Simulation summary

| compound | system | theory | remark | result |
|---|---|---|---|---|
| single Sb atom on freestanding 1T-HfS2 monolayer with two S vacancies at nearest sites on opposite faces | adatom at its adsorption site, supercell with 46 sheet atoms | HSE06+rVV10 on r2SCAN+rVV10 geometries | the spin state depends on the k-mesh | top filled electronic level, measured from the vacuum level on the side where the atom sits -5.23 eV; lowest unoccupied molecular orbital (LUMO) energy with respect to the vacuum on the atom's side of the sheet -4.90 eV |
| single Mg atom on freestanding 1T-PtSe2 monolayer with two Se vacancies at nearest sites on opposite faces | adatom at its adsorption site, supercell with 46 sheet atoms | r2SCAN+rVV10 | - | top filled electronic level, measured from the vacuum level on the side where the atom sits -5.25 eV; lowest unoccupied molecular orbital (LUMO) energy with respect to the vacuum on the atom's side of the sheet -4.61 eV |
| one Al atom on free-standing pristine monolayer 1T-HfS2 | where it lands, in a periodic sheet of 48 atoms | HSE06+rVV10 on r2SCAN+rVV10 geometries | the spin state depends on the k-mesh | top filled electronic level, measured from the vacuum level on the side where the atom sits -5.02 eV; lowest unoccupied molecular orbital (LUMO) energy with respect to the vacuum on the atom's side of the sheet -4.78 eV |
| one Au atom on free-standing monolayer 1H-WSe2 with a vacancy of one W and all its six Se neighbours | where it lands, in a periodic sheet of 74 atoms | r2SCAN+rVV10 | - | top filled electronic level, measured from the vacuum level on the side where the atom sits -5.36 eV; lowest unoccupied molecular orbital (LUMO) energy with respect to the vacuum on the atom's side of the sheet -4.97 eV |
| single Cu atom adsorbed on a free-standing 1H-MoS2 monolayer containing one substitutional Re at one Mo site | adatom at its adsorption site, supercell with 81 sheet atoms | r2SCAN+rVV10 | - | top filled electronic level, measured from the vacuum level on the side where the atom sits -4.50 eV; lowest unoccupied molecular orbital (LUMO) energy with respect to the vacuum on the atom's side of the sheet -4.21 eV |
| single Ta atom on freestanding pristine monolayer 1T-HfSe2 | adatom at its adsorption site, supercell with 48 sheet atoms | r2SCAN+rVV10 | - | top filled electronic level, measured from the vacuum level on the side where the atom sits -5.11 eV; lowest unoccupied molecular orbital (LUMO) energy with respect to the vacuum on the atom's side of the sheet -4.83 eV |
| isolated Ru atom on substrate-free 1H-WSe2 single layer with a same-side Se vacancy pair on nearest-neighbour sites of the upper face | adsorbed state reached from the upper face, periodic substrate layer of 79 atoms | HSE06+rVV10 on r2SCAN+rVV10 geometries | - | top filled electronic level, measured from the vacuum level on the side where the atom sits -5.18 eV; lowest unoccupied molecular orbital (LUMO) energy with respect to the vacuum on the atom's side of the sheet -3.84 eV |
| single Ag atom on freestanding 1T-ZrS2 monolayer with two S vacancies at nearest sites on opposite faces | adatom at its adsorption site, supercell with 46 sheet atoms | r2SCAN+rVV10 | - | top filled electronic level, measured from the vacuum level on the side where the atom sits -5.10 eV; lowest unoccupied molecular orbital (LUMO) energy with respect to the vacuum on the atom's side of the sheet -4.99 eV |
| single Pd atom on free-standing monolayer 1H-MoTe2 with a single Mo vacancy | adatom at its adsorption site, supercell with 62 sheet atoms | HSE06+rVV10 on r2SCAN+rVV10 geometries | - | top filled electronic level, measured from the vacuum level on the side where the atom sits -5.04 eV; lowest unoccupied molecular orbital (LUMO) energy with respect to the vacuum on the atom's side of the sheet -4.33 eV |
| single Al atom on freestanding 1H-MoSe2 monolayer with an Se divacancy formed by removing the top and bottom Se atoms of one column | adatom at its adsorption site, supercell with 79 sheet atoms | HSE06+rVV10 on r2SCAN+rVV10 geometries | - | top filled electronic level, measured from the vacuum level on the side where the atom sits -5.40 eV; lowest unoccupied molecular orbital (LUMO) energy with respect to the vacuum on the atom's side of the sheet -4.35 eV |
| free-standing monolayer h-BN with a single B vacancy | 71-atom supercell of the sheet | HSE06+rVV10 on r2SCAN+rVV10 geometries | - | HOMO energy relative to the vacuum level -6.62 eV; lowest unoccupied eigenvalue aligned to the vacuum level -4.47 eV |
| single Sn atom on free-standing monolayer 1H-WS2 with a V_WS3 vacancy complex (one W and three neighbouring S, cut from the upper face) | adsorbed state reached from the upper face, periodic substrate layer of 77 atoms | HSE06+rVV10 on r2SCAN+rVV10 geometries | - | top filled electronic level, measured from the vacuum level on the side where the atom sits -5.34 eV; lowest unoccupied molecular orbital (LUMO) energy with respect to the vacuum on the atom's side of the sheet -4.59 eV |
| single Ga atom on freestanding 1H-MoSe2 monolayer with an Se divacancy formed by removing the top and bottom Se atoms of one column | adatom at its adsorption site, supercell with 79 sheet atoms | r2SCAN+rVV10 | - | top filled electronic level, measured from the vacuum level on the side where the atom sits -4.99 eV; lowest unoccupied molecular orbital (LUMO) energy with respect to the vacuum on the atom's side of the sheet -4.45 eV |
| single Co atom on unsupported monolayer hexagonal BN with a one-ring, six-atom pore | adatom at its adsorption site, supercell with 66 sheet atoms | HSE06+rVV10 on r2SCAN+rVV10 geometries | - | top filled electronic level, measured from the vacuum level on the side where the atom sits -5.56 eV; lowest unoccupied molecular orbital (LUMO) energy with respect to the vacuum on the atom's side of the sheet -3.64 eV |
| single Sb atom on free-standing monolayer 1H-WS2 with a single W vacancy | adatom at its adsorption site, supercell with 80 sheet atoms | r2SCAN+rVV10 | - | top filled electronic level, measured from the vacuum level on the side where the atom sits -5.13 eV; lowest unoccupied molecular orbital (LUMO) energy with respect to the vacuum on the atom's side of the sheet -4.61 eV |
| single Pt atom on freestanding 1T-PtS2 monolayer with two S vacancies at nearest sites on opposite faces | adatom at its adsorption site, supercell with 46 sheet atoms | r2SCAN+rVV10 | - | top filled electronic level, measured from the vacuum level on the side where the atom sits -5.97 eV; lowest unoccupied molecular orbital (LUMO) energy with respect to the vacuum on the atom's side of the sheet -4.96 eV |